First-principles data

formula	symmetry	case	theory	remark	result
RbC8	Fddd	holes	HSE06 + spin-orbit coupling	-	Seebeck coefficient at 600 K and a carrier concentration of 1e+18 cm⁻³ -11 uV/K; Seebeck coefficient at 600 K and a carrier concentration of 1e+19 cm⁻³ -11 uV/K; Seebeck coefficient at 600 K and a carrier concentration of 1e+20 cm⁻³ -11 uV/K; Seebeck coefficient at 600 K and a carrier concentration of 1e+21 cm⁻³ -12 uV/K
BaPdWO6	P312	-	DFT (r2SCAN)	without LO-TO splitting	ω_max(Γ) 769 1/cm
Gd4Mo4O11	Pbam	-	r2SCAN+U	-	energy above hull (E_hull) 112 meV per atom; theoretical density 7.65 g cm⁻³
Zn3(BO3)(PO4)	Cm	at 300 K	DFT (r2SCAN)	-	median mean free path of heat-carrying phonons 11 nm; thermal-conductivity-weighted median phonon group velocity 2.5 km/s; median relaxation time of heat-carrying phonons 4.1 ps
AsPRh	P2_1/c	hole carriers	r2SCAN + spin-orbit coupling	The undoped crystal's own electrons and holes change the coefficient by 10 μV/K or more up to 10¹⁸ per cm³ at 600 K and up to 10¹⁹ at 900 K, and the second set's often at heavier doping and lower temperature too. Those values hang on the gap, and on giving electrons and holes the same relaxation time. r2SCAN usually makes a gap too narrow. HSE06 gives these bands a gap of 0.87 eV	Seebeck coefficient at 900 K and a carrier concentration of 1e+18 cm⁻³ 247 uV/K; Seebeck coefficient at 900 K and a carrier concentration of 1e+19 cm⁻³ 335 uV/K; Seebeck coefficient at 900 K and a carrier concentration of 1e+20 cm⁻³ 270 uV/K; Seebeck coefficient at 900 K and a carrier concentration of 1e+21 cm⁻³ 121 uV/K
As2Mg	I4_122	electron carriers	HSE06 + spin-orbit coupling	-	Seebeck coefficient at 300 K and a carrier concentration of 1e+18 cm⁻³ -266 uV/K; Seebeck coefficient at 300 K and a carrier concentration of 1e+19 cm⁻³ -103 uV/K; Seebeck coefficient at 300 K and a carrier concentration of 1e+20 cm⁻³ -61 uV/K
Mg2SnSiP4	I-4	-	DFT (r2SCAN)	-	frequency of the strongest IR mode 462 1/cm; integrated molar absorption coefficient of the strongest IR band 1145 km/mol; sum of infrared (IR) band intensities 3579 km/mol; ωLO,max 488 1/cm
Cu3TaSe2S2	Cmm2	-	DFT (r2SCAN)	-	mean atomic volume 22 Å³/atom
AlO6Sc2V	R3	-	r2SCAN+U	-	spontaneous polarization 86.3 μC/cm²; upper bound on the polarization switching barrier 88.9 meV per atom
BF3S2	C2/c	hole carriers	r2SCAN + spin-orbit coupling	-	(S²σ/τ)_max at T = 300 K 25 ×10¹⁰ W/(m K² s); (S²σ/τ)_max at T = 600 K 50 ×10¹⁰ W/(m K² s); (S²σ/τ)_max at T = 900 K 67 ×10¹⁰ W/(m K² s)
NiIn2Se4	P1	at 600 K	r2SCAN+rVV10	-	frequency at 50% cumulative lattice thermal conductivity for 100 nm grains 37 1/cm; frequency at 90% cumulative lattice thermal conductivity for 100 nm grains 71 1/cm
SrLa2Te4	I-42d	at 300 K	r2SCAN+rVV10	-	phonon frequency below which 50% of the heat is carried 42 1/cm; phonon frequency below which 90% of the heat is carried 108 1/cm